GGA-PBEsol gives a (112̄0)-oriented TaWN₂ surface (P3m1) (9.2-Å-thick slab) a DOS within ~0.2 eV of EF of 0.438 states/eV per atom. GGA-PBEsol predicts that a (112̄0)-oriented FePdSi₄ surface (R3̄m) (7.5-Å-thick slab) has a surface energy γ of 1.6 J m-2. GGA-PBE gives a (112̄0)-oriented PbCdTe₂ surface (R3̄m) (4.4-Å-thick slab) (remark: doubtful: it includes the strain energy of another functional's geometry) a surface energy γ of 0.1 J m-2. MACE-MPA-0 (machine-learned potential) predicts that double perovskite Cs2AgInBr6 (Fm-3m) (remark: doubtful: the cell is unstable against strain in DFT) has a bulk modulus K of 21 GPa. HSE06@PBE predicts that the (010) surface of Be3ZnO4 (Amm2) (17.0 Å film) has a conduction band minimum below the vacuum level of 3.7 eV. DFT-LDA gives neutral antisite In on the Sb sublattice (In_Sb) (site 2 of 7) in In₆GaSb₇ (R3m) (supercell of 42 atoms) a DOS within ~0.4 eV of EF of 0.163 states/eV per atom. DFT-LDA gives a (112̄0)-oriented ordered MgS₀.₅Se₀.₅ surface (R3m) (14.2-Å-thick slab) a conduction band minimum below the vacuum level of 3.6 eV. r²SCAN+D3(BJ) gives a (0001)-oriented 4H-silver surface (P6₃/mmc) (7.0-Å-thick slab) (remark: doubtful: it includes the strain energy of another functional's geometry) a surface energy γ of 1.3 J m-2. As measured, Ag (Fm-3m) has a mean surface energy of 1.14 J/m² (crystal-vapour). GGA-PBE predicts that a free-standing 2D crystal of Bi₃SbSe₆ has a conduction band minimum below the vacuum level of 5.0 eV. LAK gives neutral antisite Pt on the Ge sublattice (Pt_Ge) in PtGe₂ (platinum digermanide) (Pnnm) (platinum-rich, 24 atoms/cell) (remark: doubtful: it includes the strain energy of another functional's geometry) a defect formation enthalpy ΔHf of 0.1 eV. GGA-PBEsol gives the (100) surface of InGa2Al2P5 (Imm2) (3.9 Å film) a conduction band minimum below the vacuum level of 3.8 eV. MACE-MPA-0 (machine-learned potential) gives a (010)-oriented ordered Sn₀.₅Ge₀.₅N surface (Ima2) (3.9-Å-thick slab) a surface energy γ of 0.8 J m-2.